Calculated properties

The recoil ejection of Au from the surface of clean Au(111) (kick along the outward normal to the Au atom, which has 9 Au-Au bonds to the surface and is outermost, 0.87 nm² cell at 0 K) was studied in r2SCAN, where its mean length of its Au-Au bonds to the surface (before the kick) equals 2.92 Å, its Bader partial charge on the recoil gold atom before it is kicked equals -0.03 e and its average net atomic charge (Bader) per Au atom bonded to it before the recoil is applied equals -0.01 e.